{"formula": "monoclinic HfO2", "sg": "#14", "case": "In_Hf-N_O complex, charge +1, spin 1/2, on the O site with 3 Hf at a mean 2.08 Å, about C1 symmetry, nucleus: Hf with 6 O at 2.05 to 2.24 Å and 1 N at 2.25 Å, 2.25 Å from the atom with the most spin", "xc": "HSE06", "remark": "the isotropic part lacks core polarization", "¹⁷⁷Hf Fermi contact hyperfine interaction [MHz]": -16.5, "dipolar ¹⁷⁷Hf hyperfine coupling constant T (A∥ = a_iso + 2T) [MHz]": -0.84}